Relaxed structures from a DFT study of interstitial O near the interface of SiO2 on 4H-SiC(11-20)

They can include metastable forms and reference structures, such as a clean host or a free molecule. Learned potentials proposed many of the starting structures, and made any amorphous part.

A periodic cell (C80H4O58Si106, charge +2), relaxed in r2SCAN:
248
Lattice="10.6618 0 0 0 10.0772 0 0.455 0.5969 26.1351" pbc="T T T"
C 8.089 2.12 0.528
Si 2.797 0.186 0.634
C 2.807 2.099 0.598
C 6.402 9.529 0.626
Si 8.108 0.227 0.726
Si 4.557 5.202 0.707
C 4.532 7.094 0.668
Si 6.326 7.632 0.679
Si 1.004 2.652 0.77
Si 6.317 2.738 0.762
C 0.92 4.549 0.782
C 6.325 4.61 0.803
Si 9.908 5.367 0.78
C 10.038 7.238 0.765
C 1.076 9.538 0.781
Si 1.159 7.68 0.916
Si 9.005 2.742 2.134
Si 0.109 0.191 2.249
Si 5.436 0.169 2.167
Si 3.682 2.687 2.185
C 3.672 4.569 2.241
C 7.256 7.119 2.236
Si 9.03 7.783 2.248
C 3.662 9.632 2.206
C 9.002 9.671 2.243
C 0.103 2.071 2.27
C 5.446 2.055 2.259
C 9.012 4.633 2.268
Si 1.897 5.177 2.286
Si 7.231 5.235 2.297
Si 3.71 7.728 2.256
C 1.974 7.048 2.392
C 2.78 2.074 3.746
C 8.117 2.101 3.724
C 6.343 9.628 3.728
Si 2.791 0.184 3.756
Si 8.112 0.21 3.767
Si 1 2.696 3.796
Si 6.336 2.697 3.779
C 1.003 4.575 3.823
C 6.334 4.584 3.812
Si 4.563 5.215 3.777
Si 9.895 5.226 3.803
C 4.599 7.112 3.782
C 9.904 7.126 3.793
Si 1.024 7.732 3.838
Si 6.366 7.744 3.771
C 1.017 9.622 3.776
Si 0.119 0.183 5.318
Si 5.45 0.18 5.287
C 0.112 2.071 5.331
C 5.448 2.071 5.316
Si 3.671 2.698 5.29
Si 9.003 2.707 5.289
C 3.674 4.585 5.32
C 9.004 4.591 5.333
Si 1.901 5.218 5.338
Si 7.229 5.222 5.328
C 7.242 7.115 5.312
Si 3.688 7.736 5.312
Si 9.012 7.745 5.322
C 3.677 9.624 5.298
C 9.002 9.636 5.304
C 1.912 7.11 5.358
Si 2.786 0.18 6.839
Si 8.114 0.184 6.844
C 2.78 2.072 6.835
C 8.111 2.076 6.839
Si 6.337 2.701 6.847
Si 4.567 5.22 6.85
C 4.575 7.112 6.844
Si 6.348 7.739 6.84
C 6.341 9.626 6.83
Si 1.006 2.7 6.861
C 1.01 4.585 6.876
C 6.34 4.585 6.864
Si 9.899 5.223 6.858
C 9.905 7.117 6.856
Si 1.018 7.739 6.874
C 1.01 9.627 6.855
C 5.443 2.071 8.389
C 10.773 2.075 8.408
Si 3.667 2.699 8.368
Si 9.002 2.704 8.379
C 3.677 4.584 8.392
C 9.009 4.588 8.393
Si 1.905 5.221 8.402
Si 7.236 5.222 8.385
C 1.91 7.114 8.403
C 7.242 7.113 8.371
Si 3.684 7.736 8.374
Si 9.015 7.74 8.386
C 3.673 9.623 8.377
C 9.004 9.628 8.381
Si 5.447 10.256 8.371
Si 10.777 10.26 8.393
C 2.771 2.068 9.902
C 8.106 2.073 9.925
Si 0.999 2.705 9.945
Si 6.334 2.702 9.918
C 1.018 4.587 9.946
C 6.347 4.584 9.929
Si 4.573 5.218 9.921
Si 9.907 5.222 9.919
C 4.582 7.108 9.897
C 9.914 7.114 9.918
Si 1.022 7.74 9.932
Si 6.356 7.736 9.897
C 1.002 9.632 9.934
C 6.336 9.626 9.907
Si 2.777 10.253 9.914
Si 8.111 10.256 9.916
Si 3.65 2.697 11.421
Si 7.251 5.219 11.448
C 7.274 7.11 11.415
Si 3.691 7.724 11.422
Si 5.43 10.258 11.438
C 5.425 2.072 11.47
C 10.759 2.09 11.52
Si 8.989 2.706 11.456
C 3.684 4.574 11.464
C 9.024 4.588 11.457
Si 1.918 5.224 11.478
C 1.92 7.115 11.462
Si 9.045 7.743 11.453
C 3.665 9.615 11.453
C 8.997 9.631 11.452
Si 10.77 10.268 11.478
C 2.724 2.048 12.916
C 4.638 7.051 12.892
Si 6.38 7.74 12.913
C 8.064 2.049 13.005
Si 6.319 2.706 12.991
C 6.364 4.573 13.009
Si 4.589 5.173 13.004
Si 9.943 5.242 12.975
C 9.95 7.124 12.997
Si 1.067 7.754 13.014
C 0.986 9.631 13.014
C 6.298 9.635 12.961
Si 2.749 10.247 12.982
Si 8.081 10.23 12.989
Si 0.997 2.743 13.068
C 1.075 4.634 13.056
Si 3.531 2.631 14.435
C 7.26 7.16 14.434
Si 3.856 7.685 14.397
Si 8.958 2.742 14.457
C 9.03 4.617 14.479
Si 7.287 5.305 14.482
C 2.073 7.227 14.54
Si 9.021 7.702 14.524
C 3.694 9.549 14.484
C 8.978 9.563 14.473
Si 5.459 10.224 14.544
Si 10.694 10.219 14.529
C 5.338 2.042 14.584
C 10.708 2.039 14.607
C 3.722 4.514 14.608
Si 1.981 5.342 14.613
H 8.492 9.94 15.382
H 2.875 2.094 15.644
O 4.769 7.279 15.718
O 5.519 2.686 15.829
O 6.437 4.999 15.845
O 0.953 5.06 15.835
O 9.7 6.922 15.841
O 3.059 9.507 15.792
O 6.2 9.489 15.791
Si 10.003 5.311 15.933
Si 6.313 7.843 15.875
O 0.559 9.469 15.879
O 8.427 2.342 15.967
O 0.308 2.426 16.007
Si 4.99 4.297 16.01
Si 1.785 8.416 15.993
Si 9.647 2.792 16.977
O 9.585 4.416 17.227
O 7.112 7.527 17.213
O 1.696 7.6 17.364
O 4.403 4.533 17.469
O 9.609 2.026 18.357
Si 7.256 8.01 18.749
Si 4.615 4.155 19.034
Si 1.803 7.702 18.984
O 8.694 8.706 18.997
O 5.951 8.893 19.093
O 3.371 8.005 19.208
O 3.901 2.754 19.306
O 6.186 4.045 19.352
O 7.162 6.559 19.517
O 0.682 8.771 19.45
O 3.957 10.359 19.74
O 1.538 6.332 19.814
Si 4.54 8.885 19.879
Si 9.351 2 19.959
O 3.934 5.27 19.962
Si 9.874 9.063 20.069
Si 3.345 1.624 20.297
O 1.736 1.749 20.304
O 7.824 2.317 20.33
O 9.736 0.536 20.46
O 10.252 3.1 20.719
Si 6.909 3.574 20.721
Si 2.584 5.572 20.805
O 7.329 7.267 20.807
Si 1.063 2.833 21.306
O 1.884 4.225 21.334
O 7.744 4.759 21.439
O 4.75 8.398 21.401
O 9.734 8.283 21.473
O 5.793 3.19 21.8
O 3.703 1.74 21.867
Si 7.231 6.156 22.022
O 3.079 6.464 22.073
Si 4.455 7.229 22.473
O 5.702 6.176 22.551
Si 4.995 2.15 22.718
O 1.022 2.237 22.823
Si 9.03 8.261 22.914
O 5.901 0.859 23.007
O 8.255 6.827 23.082
O 7.981 9.463 23.193
Si 7.199 0.599 23.929
O 8.076 1.974 23.94
O 4.356 7.922 23.924
O 10.028 3.747 24.04
O 10.221 8.303 24.01
O 4.54 2.856 24.089
Si 0.85 3.112 24.163
O 2.213 4.01 24.342
O 7.58 4.533 24.447
Si 8.635 3.27 24.736
Si 3.627 3.666 25.122
Si 3.938 8.374 25.393
Si 10.31 8.996 25.443
O 6.469 10.456 25.4
O 4.3 5.101 25.531
Si 7.771 5.806 25.483
O 7.443 7.433 25.503
O 3.853 10.013 25.5
O 9.149 10.12 25.55
O 0.965 9.994 25.582
O 0.74 2.462 25.653
H 6.006 2.87 25.743
O 9.377 5.66 25.674
O 2.45 7.768 25.731
H 1.899 5.537 26.042

A periodic cell (C80H4O58Si106, charge +2), relaxed in r2SCAN:
248
Lattice="10.6618 0 0 0 10.0772 0 0.455 0.5969 26.1351" pbc="T T T"
Si 2.81 0.171 0.613
C 2.815 2.087 0.59
C 8.082 2.086 0.58
C 4.547 7.079 0.635
C 6.421 9.466 0.62
Si 4.498 5.21 0.668
C 10.045 7.252 0.744
Si 6.364 7.554 0.677
Si 8.126 0.199 0.754
Si 6.309 2.648 0.76
Si 1.017 2.65 0.784
C 0.97 4.545 0.814
Si 9.975 5.38 0.769
C 1.085 9.538 0.753
Si 1.163 7.676 0.886
C 6.168 4.479 1.05
Si 9.016 2.724 2.148
Si 5.457 0.115 2.177
Si 0.119 0.177 2.237
Si 3.684 2.661 2.182
C 9.042 4.622 2.237
Si 3.722 7.716 2.237
Si 9.057 7.778 2.238
C 3.676 9.616 2.191
C 5.441 2.013 2.28
C 0.113 2.061 2.276
C 3.696 4.549 2.251
Si 1.915 5.18 2.297
Si 7.299 5.249 2.306
C 7.275 7.107 2.251
C 9.013 9.657 2.269
C 1.986 7.048 2.374
Si 2.803 0.172 3.747
C 2.788 2.064 3.744
C 8.129 2.093 3.733
C 6.358 9.616 3.745
Si 8.126 0.199 3.78
Si 1.01 2.685 3.8
Si 6.349 2.672 3.785
C 1.022 4.568 3.824
C 6.341 4.563 3.799
Si 4.577 5.212 3.779
Si 9.917 5.223 3.796
C 4.612 7.106 3.77
C 9.921 7.118 3.788
Si 1.04 7.728 3.828
Si 6.379 7.735 3.778
C 1.03 9.616 3.768
Si 0.133 0.179 5.313
Si 5.46 0.172 5.292
C 0.124 2.068 5.332
C 5.458 2.066 5.319
Si 3.682 2.692 5.29
Si 9.015 2.701 5.296
C 3.688 4.583 5.315
C 9.021 4.588 5.323
Si 1.914 5.216 5.341
Si 7.255 5.222 5.331
C 7.256 7.11 5.315
Si 3.698 7.734 5.306
Si 9.027 7.742 5.319
C 3.687 9.621 5.294
C 9.015 9.632 5.311
C 1.924 7.108 5.351
Si 2.795 0.18 6.834
Si 8.124 0.184 6.846
C 2.791 2.074 6.832
C 8.122 2.078 6.842
Si 6.347 2.697 6.85
Si 4.577 5.221 6.847
C 4.585 7.113 6.839
Si 6.358 7.74 6.842
C 6.351 9.626 6.834
Si 1.016 2.7 6.862
C 1.021 4.586 6.873
C 6.351 4.585 6.854
Si 9.913 5.224 6.856
C 9.915 7.117 6.854
Si 1.029 7.741 6.868
C 1.02 9.628 6.852
C 5.452 2.077 8.39
C 10.782 2.081 8.407
Si 3.676 2.703 8.368
Si 9.01 2.707 8.381
C 3.687 4.59 8.387
C 9.018 4.593 8.389
Si 1.914 5.226 8.401
Si 7.247 5.228 8.383
C 1.919 7.119 8.399
C 7.25 7.118 8.373
Si 3.692 7.741 8.37
Si 9.024 7.745 8.384
C 3.682 9.629 8.375
C 9.012 9.633 8.383
Si 5.456 10.26 8.372
Si 10.786 10.265 8.389
C 2.778 2.078 9.9
C 8.112 2.083 9.927
Si 1.005 2.713 9.944
Si 6.341 2.71 9.92
C 1.025 4.596 9.943
C 6.355 4.593 9.924
Si 4.581 5.228 9.916
Si 9.915 5.231 9.917
C 4.59 7.118 9.894
C 9.922 7.123 9.917
Si 1.029 7.75 9.927
Si 6.364 7.746 9.9
C 1.009 9.642 9.931
C 6.344 9.635 9.91
Si 2.785 10.263 9.91
Si 8.118 10.265 9.917
Si 3.656 2.71 11.418
Si 7.259 5.232 11.444
C 7.281 7.123 11.42
Si 3.698 7.737 11.417
Si 5.437 10.27 11.44
C 5.431 2.085 11.473
C 10.764 2.103 11.518
Si 8.994 2.719 11.458
C 3.692 4.588 11.458
C 9.031 4.601 11.455
Si 1.925 5.237 11.473
C 1.927 7.128 11.456
Si 9.051 7.756 11.453
C 3.673 9.628 11.452
C 9.003 9.644 11.452
Si 10.776 10.282 11.474
C 2.73 2.066 12.913
C 4.647 7.069 12.887
Si 6.389 7.756 12.924
C 8.069 2.065 13.014
Si 6.326 2.724 12.988
C 6.371 4.589 13.006
C 1.081 4.651 13.049
Si 4.596 5.19 12.996
Si 9.95 5.259 12.973
C 9.955 7.141 12.997
Si 1.072 7.772 13.005
C 0.992 9.649 13.008
C 6.305 9.651 12.966
Si 8.088 10.247 12.991
Si 2.755 10.266 12.976
Si 1.001 2.76 13.064
Si 3.528 2.657 14.434
Si 3.866 7.699 14.392
Si 8.966 2.763 14.467
C 9.041 4.637 14.477
Si 7.301 5.323 14.479
C 7.264 7.179 14.453
C 2.081 7.251 14.522
Si 9.026 7.722 14.528
C 3.697 9.574 14.485
C 8.984 9.582 14.473
Si 10.7 10.241 14.524
C 5.339 2.059 14.61
C 10.717 2.061 14.605
C 3.728 4.536 14.595
Si 1.988 5.364 14.602
Si 5.478 10.235 14.555
H 8.501 9.959 15.383
H 2.87 2.121 15.642
O 4.766 7.289 15.711
O 5.506 2.71 15.84
O 6.453 4.996 15.832
O 0.962 5.085 15.823
O 9.708 6.946 15.84
O 3.063 9.526 15.779
O 6.204 9.495 15.8
Si 10.013 5.337 15.934
Si 6.31 7.848 15.914
O 0.568 9.495 15.87
O 8.445 2.364 15.979
O 0.324 2.45 15.999
Si 4.986 4.345 16.008
Si 1.783 8.432 15.981
Si 9.67 2.817 16.989
O 9.6 4.442 17.224
O 7.031 7.52 17.28
O 1.683 7.588 17.322
O 4.406 4.669 17.443
O 9.666 2.067 18.372
Si 7.081 7.973 18.849
Si 1.73 7.755 18.947
Si 4.471 4.223 19.006
O 3.638 2.86 19.082
O 8.602 8.47 19.106
O 5.887 9.055 19.076
O 3.298 8.066 19.175
O 0.59 8.835 19.315
O 5.983 3.977 19.447
O 6.577 6.669 19.645
O 3.839 10.467 19.566
O 1.419 6.397 19.779
Si 4.441 9.013 19.81
O 3.773 5.307 19.946
Si 9.298 1.99 19.957
Si 9.815 8.997 20.079
Si 3.283 1.733 20.166
O 7.792 2.432 20.252
O 9.539 0.48 20.386
O 1.686 1.77 20.358
Si 6.913 3.685 20.738
O 10.179 3.033 20.814
Si 2.441 5.644 20.797
O 7.696 5.021 21.2
Si 6.918 6.458 21.23
Si 1.016 2.854 21.348
O 1.752 4.296 21.355
O 4.555 8.618 21.373
O 9.964 8.307 21.52
O 7.603 7.849 21.601
O 3.864 1.964 21.651
O 6.051 3.278 22.03
O 2.936 6.59 22.026
O 5.563 6.293 22.134
Si 4.346 7.341 22.346
Si 5.06 2.212 22.682
Si 8.858 8.155 22.741
O 1.067 2.244 22.861
O 5.838 0.845 23.024
O 8.562 6.603 23.335
O 7.98 9.438 23.384
Si 7.137 0.574 23.946
O 4.375 7.885 23.88
O 10.14 8.35 23.947
O 7.952 1.991 24.023
O 9.958 3.651 24.037
O 4.463 2.826 24.055
Si 0.817 3.108 24.186
O 2.162 4.038 24.383
O 7.593 4.558 24.748
Si 8.604 3.22 24.828
Si 8.293 6.053 24.775
Si 3.596 3.654 25.099
Si 3.947 8.361 25.338
Si 10.317 9.007 25.349
O 6.435 10.446 25.448
O 4.3 5.082 25.501
O 1.008 9.982 25.549
O 3.857 9.995 25.477
O 9.637 5.637 25.566
O 7.489 7.208 25.633
O 9.228 10.189 25.588
O 0.719 2.472 25.684
H 5.973 2.833 25.743
O 2.47 7.751 25.716
H 1.938 5.527 26.065

A periodic cell (C80H4O58Si106, charge +1, net moment 1 μB), relaxed in r2SCAN:
248
Lattice="10.6618 0 0 0 10.0772 0 0.455 0.5969 26.1351" pbc="T T T"
Si 2.806 0.162 0.619
C 2.817 2.084 0.593
C 8.086 2.085 0.582
C 4.555 7.079 0.638
C 6.428 9.471 0.636
Si 4.504 5.211 0.673
C 10.051 7.254 0.743
Si 6.368 7.563 0.684
Si 8.123 0.19 0.754
Si 1.02 2.65 0.791
Si 6.314 2.645 0.766
C 0.974 4.543 0.815
Si 9.981 5.386 0.769
C 1.09 9.534 0.762
Si 1.17 7.69 0.882
C 6.171 4.477 1.052
Si 9.02 2.726 2.147
Si 5.455 0.11 2.176
Si 0.126 0.179 2.226
Si 3.687 2.659 2.184
C 9.046 4.623 2.236
Si 3.721 7.716 2.239
Si 9.065 7.782 2.234
C 3.677 9.616 2.197
C 5.444 2.01 2.283
C 0.115 2.064 2.281
C 3.701 4.547 2.252
Si 1.918 5.182 2.298
Si 7.304 5.25 2.306
C 7.281 7.107 2.253
C 9.017 9.659 2.266
C 1.988 7.045 2.373
Si 2.801 0.17 3.746
C 2.79 2.064 3.745
C 8.133 2.094 3.733
C 6.362 9.615 3.745
Si 8.132 0.198 3.776
Si 1.01 2.686 3.801
Si 6.353 2.671 3.785
C 1.026 4.568 3.824
C 6.344 4.562 3.8
Si 4.581 5.212 3.78
Si 9.921 5.224 3.794
C 4.615 7.106 3.772
C 9.923 7.12 3.789
Si 1.042 7.73 3.823
Si 6.383 7.735 3.778
C 1.03 9.617 3.769
Si 0.135 0.177 5.309
Si 5.463 0.172 5.289
C 0.126 2.068 5.333
C 5.461 2.066 5.319
Si 3.683 2.692 5.289
Si 9.018 2.7 5.295
C 3.691 4.583 5.314
C 9.025 4.588 5.322
Si 1.916 5.216 5.34
Si 7.258 5.222 5.33
C 7.259 7.11 5.316
Si 3.7 7.734 5.304
Si 9.031 7.743 5.316
C 3.689 9.621 5.293
C 9.017 9.633 5.313
C 1.926 7.109 5.35
Si 2.797 0.18 6.833
Si 8.128 0.184 6.844
C 2.793 2.075 6.832
C 8.124 2.078 6.842
Si 4.579 5.22 6.847
C 4.587 7.113 6.839
Si 6.36 7.74 6.841
C 6.352 9.627 6.834
Si 1.016 2.699 6.862
Si 6.35 2.696 6.85
C 1.024 4.587 6.872
C 6.353 4.585 6.853
Si 9.915 5.224 6.855
C 9.917 7.118 6.855
Si 1.031 7.741 6.866
C 1.021 9.629 6.853
C 5.454 2.078 8.39
C 10.784 2.081 8.408
Si 3.677 2.702 8.368
Si 9.012 2.706 8.382
C 3.689 4.59 8.386
C 9.021 4.593 8.388
Si 1.915 5.225 8.4
Si 7.249 5.226 8.383
C 1.92 7.119 8.398
C 7.252 7.118 8.374
Si 3.694 7.741 8.368
Si 9.026 7.745 8.383
C 3.683 9.629 8.375
C 9.013 9.634 8.384
Si 5.458 10.259 8.37
Si 10.789 10.265 8.388
C 2.78 2.078 9.899
C 8.114 2.084 9.927
Si 1.006 2.711 9.946
Si 6.343 2.708 9.921
C 1.027 4.596 9.942
C 6.356 4.593 9.923
Si 4.582 5.227 9.915
Si 9.916 5.229 9.916
C 4.59 7.118 9.893
C 9.922 7.123 9.917
Si 1.03 7.75 9.926
Si 6.365 7.746 9.899
C 1.009 9.642 9.931
C 6.344 9.635 9.911
Si 2.786 10.262 9.909
Si 8.121 10.264 9.915
Si 3.657 2.71 11.419
Si 7.259 5.23 11.444
C 7.28 7.123 11.421
Si 3.698 7.738 11.415
Si 5.437 10.269 11.438
C 5.431 2.086 11.471
C 10.765 2.103 11.518
Si 8.995 2.716 11.46
C 3.692 4.588 11.457
C 9.031 4.6 11.454
Si 1.925 5.236 11.472
C 1.927 7.128 11.455
Si 9.052 7.755 11.452
C 3.673 9.629 11.451
C 9.004 9.644 11.453
Si 10.777 10.281 11.472
C 2.731 2.068 12.909
C 4.647 7.069 12.885
Si 6.387 7.756 12.923
C 8.067 2.066 13.012
Si 6.326 2.724 12.985
C 6.369 4.589 13.005
C 1.081 4.651 13.048
Si 4.594 5.193 12.992
Si 9.95 5.258 12.971
C 9.955 7.139 12.996
Si 1.07 7.774 13.003
C 0.993 9.65 13.008
C 6.305 9.651 12.966
Si 8.088 10.245 12.988
Si 2.753 10.267 12.976
Si 1.001 2.758 13.068
Si 3.526 2.66 14.428
Si 3.862 7.705 14.387
Si 8.968 2.758 14.464
C 9.039 4.634 14.475
Si 7.298 5.321 14.476
C 2.08 7.25 14.52
C 7.262 7.175 14.452
Si 9.022 7.722 14.524
C 3.701 9.576 14.481
C 8.985 9.579 14.471
Si 10.696 10.242 14.521
C 5.341 2.06 14.608
C 10.715 2.062 14.599
C 3.725 4.538 14.593
Si 1.983 5.367 14.598
Si 5.474 10.232 14.552
H 8.499 9.953 15.38
H 2.871 2.124 15.637
O 4.764 7.287 15.705
O 5.497 2.705 15.841
O 6.452 4.989 15.831
O 0.959 5.087 15.822
O 9.702 6.945 15.84
O 3.063 9.521 15.783
O 6.203 9.494 15.799
Si 10.01 5.335 15.929
Si 6.307 7.847 15.908
O 0.568 9.494 15.867
O 8.443 2.363 15.978
O 0.325 2.454 16.002
Si 4.981 4.349 16.001
Si 1.784 8.431 15.974
Si 9.672 2.816 16.982
O 9.597 4.442 17.223
O 7.022 7.519 17.28
O 1.685 7.589 17.32
O 4.403 4.664 17.441
O 9.666 2.071 18.37
Si 7.081 7.968 18.849
Si 1.731 7.758 18.942
Si 4.473 4.221 19.004
O 3.641 2.858 19.086
O 8.605 8.462 19.101
O 5.89 9.055 19.08
O 3.3 8.071 19.175
O 0.59 8.835 19.312
O 5.985 3.975 19.444
O 6.572 6.665 19.644
O 3.846 10.468 19.577
O 1.424 6.401 19.778
Si 4.446 9.012 19.815
O 3.774 5.306 19.943
Si 9.298 1.988 19.954
Si 9.814 8.992 20.079
Si 3.289 1.734 20.177
O 7.792 2.432 20.251
O 9.534 0.476 20.376
O 1.691 1.769 20.365
Si 6.915 3.686 20.737
O 10.181 3.028 20.814
Si 2.444 5.645 20.797
O 7.701 5.021 21.192
Si 6.924 6.46 21.231
Si 1.016 2.854 21.353
O 1.75 4.298 21.35
O 4.557 8.613 21.376
O 9.972 8.307 21.519
O 7.611 7.847 21.591
O 3.869 1.968 21.659
O 6.051 3.283 22.028
O 2.941 6.587 22.025
O 5.566 6.289 22.132
Si 4.353 7.337 22.352
Si 5.068 2.214 22.691
Si 8.859 8.163 22.742
O 1.069 2.246 22.864
O 5.848 0.851 23.028
O 8.555 6.609 23.335
O 7.991 9.458 23.356
O 4.38 7.882 23.883
O 10.136 8.353 23.945
Si 7.149 0.576 23.957
O 7.952 2.002 24.022
O 9.963 3.65 24.041
O 4.469 2.833 24.058
Si 0.82 3.106 24.195
O 2.168 4.033 24.382
Si 8.607 3.224 24.837
O 7.599 4.565 24.75
Si 8.297 6.062 24.781
Si 3.599 3.652 25.109
Si 3.953 8.36 25.346
Si 10.329 9.023 25.345
O 6.437 10.431 25.444
O 4.303 5.082 25.505
O 1.02 9.97 25.53
O 3.862 9.993 25.481
O 9.643 5.64 25.564
O 7.495 7.218 25.635
O 9.217 10.183 25.581
O 0.722 2.472 25.69
H 5.977 2.832 25.748
O 2.482 7.74 25.721
H 1.945 5.528 26.069

A periodic cell (C80H4O58Si106, charge +1, net moment 1 μB), relaxed in r2SCAN:
248
Lattice="10.6618 0 0 0 10.0772 0 0.455 0.5969 26.1351" pbc="T T T"
C 8.1 2.141 0.534
Si 2.804 0.173 0.62
C 2.824 2.094 0.585
C 6.41 9.54 0.61
Si 8.107 0.243 0.734
Si 4.565 5.207 0.716
C 4.543 7.096 0.652
Si 6.334 7.643 0.657
Si 1.018 2.65 0.77
Si 6.325 2.746 0.769
C 0.926 4.547 0.784
C 6.329 4.615 0.819
Si 9.915 5.372 0.805
C 10.057 7.238 0.815
C 1.089 9.531 0.778
Si 1.182 7.684 0.911
Si 9.013 2.748 2.143
Si 0.118 0.19 2.236
Si 5.438 0.168 2.157
Si 3.69 2.684 2.182
C 3.676 4.567 2.24
C 7.26 7.125 2.224
Si 3.716 7.728 2.248
C 3.668 9.631 2.198
C 9.004 9.678 2.246
C 0.111 2.072 2.264
C 5.454 2.055 2.257
C 9.017 4.636 2.282
Si 1.904 5.176 2.29
Si 7.239 5.241 2.309
Si 9.036 7.789 2.269
C 1.985 7.044 2.39
Si 2.79 0.181 3.746
C 2.782 2.073 3.738
C 8.12 2.103 3.727
C 6.345 9.63 3.725
Si 8.114 0.212 3.767
Si 1.001 2.695 3.793
Si 6.339 2.697 3.781
C 1.004 4.575 3.822
C 6.336 4.586 3.815
Si 4.565 5.214 3.779
Si 9.898 5.227 3.815
C 4.603 7.112 3.777
C 9.904 7.128 3.81
Si 1.025 7.732 3.831
Si 6.367 7.746 3.764
C 1.016 9.622 3.773
Si 0.117 0.18 5.31
Si 5.447 0.178 5.28
C 0.111 2.07 5.326
C 5.446 2.071 5.314
Si 3.668 2.695 5.287
Si 9.001 2.706 5.292
C 3.671 4.584 5.317
C 9.002 4.591 5.339
Si 1.898 5.215 5.338
Si 7.227 5.221 5.333
C 7.239 7.116 5.313
Si 3.685 7.735 5.305
Si 9.008 7.746 5.329
C 3.673 9.624 5.293
C 8.998 9.637 5.309
C 1.909 7.11 5.355
Si 2.779 0.177 6.83
Si 8.107 0.182 6.841
C 2.775 2.071 6.83
C 8.105 2.075 6.84
Si 6.33 2.697 6.849
Si 4.56 5.216 6.848
C 4.567 7.109 6.841
Si 6.34 7.737 6.839
C 6.332 9.625 6.831
Si 0.998 2.696 6.858
C 1.003 4.583 6.873
C 6.333 4.584 6.866
Si 9.892 5.22 6.862
C 9.896 7.115 6.864
Si 1.011 7.737 6.869
C 1.002 9.625 6.853
C 5.433 2.068 8.391
C 10.763 2.072 8.404
Si 3.656 2.693 8.365
Si 8.99 2.698 8.38
C 3.667 4.58 8.388
C 8.997 4.584 8.396
Si 1.893 5.215 8.399
Si 7.225 5.217 8.389
C 1.898 7.11 8.4
C 7.229 7.11 8.38
Si 3.673 7.732 8.367
Si 9.003 7.737 8.389
C 3.662 9.62 8.374
C 8.991 9.625 8.384
Si 5.437 10.251 8.37
Si 10.767 10.256 8.386
C 2.757 2.062 9.897
C 8.092 2.069 9.926
Si 0.984 2.697 9.941
Si 6.319 2.694 9.923
C 1.002 4.581 9.942
C 6.332 4.579 9.932
Si 4.558 5.211 9.916
Si 9.891 5.215 9.92
C 4.566 7.102 9.893
C 9.897 7.109 9.925
Si 1.005 7.735 9.925
Si 6.34 7.731 9.905
C 0.986 9.627 9.931
C 6.321 9.62 9.916
Si 2.763 10.247 9.907
Si 8.097 10.251 9.916
Si 3.634 2.687 11.417
C 7.253 7.103 11.436
Si 3.672 7.716 11.412
C 3.649 9.606 11.45
Si 5.414 10.248 11.446
C 5.409 2.064 11.476
C 10.741 2.083 11.513
Si 8.971 2.697 11.458
C 3.666 4.566 11.456
C 9.005 4.581 11.459
Si 1.898 5.215 11.47
Si 7.232 5.21 11.453
C 1.899 7.108 11.453
Si 9.023 7.737 11.458
C 8.978 9.625 11.456
Si 10.752 10.261 11.47
C 2.706 2.038 12.905
C 4.62 7.038 12.88
Si 6.358 7.73 12.941
C 8.044 2.043 13.01
Si 6.299 2.693 13
C 1.05 4.624 13.046
C 6.343 4.563 13.015
Si 4.567 5.162 12.991
Si 9.918 5.234 12.973
C 9.918 7.116 13.007
Si 1.035 7.748 12.996
C 0.966 9.624 13.008
C 6.28 9.624 12.981
Si 2.731 10.237 12.974
Si 8.059 10.222 12.99
Si 0.979 2.731 13.059
Si 3.507 2.615 14.425
Si 3.818 7.673 14.367
Si 8.944 2.732 14.457
C 9.007 4.609 14.483
Si 7.26 5.288 14.492
C 7.222 7.144 14.492
C 2.042 7.215 14.502
Si 8.984 7.699 14.536
C 3.681 9.536 14.474
C 8.953 9.556 14.476
Si 10.667 10.213 14.517
C 5.32 2.021 14.606
C 10.692 2.035 14.59
C 3.692 4.499 14.583
Si 1.953 5.333 14.589
Si 5.445 10.192 14.574
H 8.467 9.935 15.384
H 2.844 2.084 15.632
O 4.691 7.229 15.698
O 6.403 4.966 15.85
O 0.929 5.067 15.819
O 6.157 9.426 15.833
O 3.027 9.487 15.778
O 5.46 2.676 15.851
Si 9.982 5.315 15.926
O 9.659 6.923 15.862
Si 6.225 7.774 15.948
Si 1.756 8.395 15.942
O 0.533 9.455 15.866
O 8.427 2.337 15.979
O 0.313 2.434 15.991
Si 4.936 4.301 15.991
Si 9.665 2.802 16.961
O 9.578 4.422 17.226
O 1.675 7.533 17.285
O 4.295 4.584 17.419
O 6.767 7.379 17.407
O 9.685 2.056 18.354
O 8.487 8.917 18.58
Si 7.049 8.163 18.807
Si 1.709 7.828 18.879
Si 4.486 4.263 18.995
O 5.776 9.145 19.046
O 3.294 8.031 19.143
O 0.61 9.028 19.071
O 4.07 2.743 19.253
O 6.04 4.409 19.376
Si 9.741 9.186 19.593
O 3.557 10.409 19.647
O 1.332 6.584 19.843
Si 4.353 9.043 19.815
Si 9.23 2.041 19.912
O 3.563 5.228 19.866
O 7.697 2.494 20.078
O 7.084 7.187 20.078
O 1.72 2.118 20.246
O 9.495 0.513 20.343
Si 3.29 1.765 20.251
Si 6.856 3.76 20.623
O 9.49 7.95 20.64
O 10.076 3.058 20.82
Si 2.35 5.742 20.799
O 7.749 4.951 21.232
Si 0.933 3.008 21.338
O 1.536 4.504 21.432
O 4.583 8.649 21.363
Si 7.172 6.432 21.512
O 3.759 1.815 21.791
O 5.846 3.302 21.78
O 10.253 8.389 21.814
O 3.011 6.616 21.995
O 5.667 6.393 22.135
Si 4.4 7.38 22.355
Si 5.041 2.232 22.664
O 8.118 7.07 22.657
O 1.036 2.309 22.805
O 5.955 0.945 22.96
Si 9.053 8.337 22.954
O 8.082 9.607 23.153
Si 7.232 0.68 23.918
O 8.108 2.048 23.939
O 4.383 7.91 23.885
O 4.553 2.895 24.046
O 10.06 3.805 24.062
Si 0.872 3.15 24.173
O 10.073 8.155 24.183
O 2.24 4.034 24.346
O 7.604 4.583 24.436
Si 8.661 3.331 24.753
Si 3.653 3.672 25.12
Si 3.951 8.362 25.365
O 6.49 10.485 25.369
O 4.325 5.105 25.53
Si 7.764 5.811 25.513
O 7.436 7.433 25.46
Si 10.292 8.991 25.517
O 3.866 10.003 25.48
O 0.764 2.461 25.641
O 0.965 9.959 25.562
O 9.16 10.146 25.563
H 6.018 2.895 25.739
O 9.371 5.676 25.706
O 2.467 7.756 25.72
H 1.903 5.542 26.046
